Calculated properties

Within DFT (r2SCAN), Ge1 La2 Rh1 [No. 38] is found to have a ΔE_f of -0.9 eV atom⁻¹.
Within DFT (PBEsol), Mn4 Ni1 Pt3 [No. 123] is found to have a compression modulus of 179 GPa.
As1 Cl1 I2 Mg1 Zn2 [No. 6] was studied in hybrid DFT (HSE06), where its ΔE_f equals -0.9 eV atom⁻¹.
Au4 Mg2 S3 Se5 [No. 1] was studied in PET-OMat-S (machine-learned potential), where its cell volume per atom equals 22 Å^3/atom.
Ag2 Sn3 [No. 164] was studied in rev-vdW-DF2, where its cell volume per atom equals 26 Å^3/atom.
Within r²SCAN+rVV10, Co1 Nb2 [No. 140] (+1.5% (110) biaxial strain) is found to have a DOS near E_F (about ±0.2 eV) of 0.853 states/eV per atom, an E(ε) − E(0) of 4.827 meV per atom and an avg. in-plane stress (+ = tension) of 3.212 GPa.
Within PET-OMAD-S (machine-learned potential), CaIn4Bi2 [C2/m] is found to have a VRH shear modulus G of 10.42 GPa, a Hill Young's modulus E_H of 28.89 GPa, a Poisson's ratio (Voigt–Reuss–Hill average) of 0.387, a longitudinal sound speed in the polycrystalline material of 2.662 km/s, a transverse acoustic velocity v_T in polycrystalline form of 1.145 km/s and a Debye temperature from elastic wave velocities of 127.8 K.
Within HISS, Au1 Mo1 Zr2 [No. 123] (remark: doubtful: differences from other cells or methods may come from unequal k-meshes, smearings or other settings; without LO-TO splitting) is found to have a highest Γ-point phonon frequency of 240 cm^-1.